Within LDA, Na₂SnBr₄ [Cmmm, no. 65] is found to have a formation energy per atom of -1.47 eV/atom.
Within r²SCAN, ordered ZrTa₀.₅Nb₀.₅Ge [Immm, no. 71] (ε_biax = +1.5% in the (001) plane) is found to have a largest Nb–ligand distance in the first coordination shell of 2.808 Å and a strain perpendicular to the (001) plane of -0.797 %.
ordered CdS₀.₂Se₀.₈ [I4̄m2, no. 119] was studied in GGA-PBEsol, where its formation energy per atom equals -0.58 eV/atom.
Within GGA-PBEsol, TaVGa [Imma, no. 74] (ε_biax = +0.5% in the (100) plane) is found to have a lowest zone-center optical phonon frequency (negative if imaginary) of 107.0 cm⁻¹.
Within r²SCAN, Cd₂Zn₄Se₄STe [P1, no. 1] (in the Mg₂Zn₄Se₄STe lattice) is found to have a computed electronic band gap of 1.75 eV.
MgTiIrGa [F4̄3m, no. 216] was studied in PBEsol+DMFT, where its computed electronic band gap equals 0.99 eV.
Within r²SCAN, Ti₂NiAu [P4mm, no. 99] is found to have a cell parameter a of 3.166 Å, a unit-cell parameter c of 6.024 Å, a mass per unit volume of 9.664 g/cm^3 and a mean distance to the closest neighbouring atom of 2.620 Å.
Within HSE, Mg4IrCu [I422] (remark: without LO-TO splitting) is found to have a highest Γ-point phonon frequency of 298 cm⁻¹.
Within r²SCAN, Ti₂AgAl₃ [P3m1, no. 156] is found to have a basal-plane resistivity due to electron-phonon scattering at 300 K of 42.28 μΩ-cm, a phonon-induced electrical resistivity in the c direction at 300 K of 92.44 μΩ-cm, an e-ph coupling constant of 0.706 and an electron mean free path at 300 K of 2.774 nm.
Within GGA-PBEsol, Mo2Ru3Ag3 [Amm2] is found to have a ΘD (elastic) of 373.2 K.
Within GGA-PBEsol, Li₄NBr [R3̄m, no. 166] is found to have a formation energy per atom of -0.85 eV/atom.
Within r2SCAN+D3(BJ), AlNbO4 [I-4m2] (started as Imm2) (remark: without LO-TO splitting) is found to have a highest Γ-point phonon frequency of 714 cm⁻¹.
Within PET-OMAD-S (machine-learned potential), SrMgNI [P63mc] is found to have a bulk elastic modulus of 57 GPa.
InB3N2As2 [Amm2] was studied in GGA-PBEsol, where its average DOS within approximately ±0.2 eV of the Fermi level equals 0.219 states/eV per atom.
Sr3CaHg2Ge2 [P-4m2] was studied in SCAN, where its formation energy per atom equals -0.68 eV/atom.
Nb₁₀CoIr [C2/m, no. 12] was studied in MACE-MPA-0 (machine-learned potential), where its formation energy per atom equals -0.14 eV/atom.
Within GGA-PBEsol, AgCu₂Al [Pmm2, no. 25] is found to have a formation energy per atom of -0.08 eV/atom.
MgLa3O [Pm-3m] was studied in vdW-DF3-opt2 (remark: doubtful), where its average DOS within approximately ±0.2 eV of the Fermi level equals 0.683 states/eV per atom.
Within r2SCAN+rVV10, NaAcPb₂Se₂S₂ [Imm2, no. 44] is found to have a formation energy per atom of -1.40 eV/atom.
Within r²SCAN, CAS2 [P3̄, no. 147] is found to have a me* of 0.47 m_0.
NaIrS2 [P63/mmc] was studied in TPSS, where its me* equals 0.37 m_0.
CuCd₂GaSe₄ [I4̄, no. 82] was studied in GGA-PBEsol, where its formation energy per atom equals -0.50 eV/atom.
Within r2SCAN+D3(BJ), BeMg₃O₄ [I4̄2m, no. 121] (remark: without LO-TO splitting) is found to have a highest Γ-point phonon frequency of 658 cm⁻¹.
TiMo3S2Se6 [P3m1] was studied in rVV10, where its average DOS within approximately ±0.4 eV of the Fermi level equals 0.171 states/eV per atom, its Voigt–Reuss–Hill shear modulus equals 26.48 GPa, its Hill-averaged Young's modulus equals 67.37 GPa, its elastic tensor component C11 equals 153.9 GPa, its elastic tensor component C12 equals 47.93 GPa and its elastic tensor component C13 equals 13.63 GPa.